Simulation summary

* RhAgP2O8 (C2/m), +3% biaxial strain parallel to (001): r²SCAN longest distance from O to its first shell of neighbours 1.572 Å, strain normal to the (001) plane -2.589 %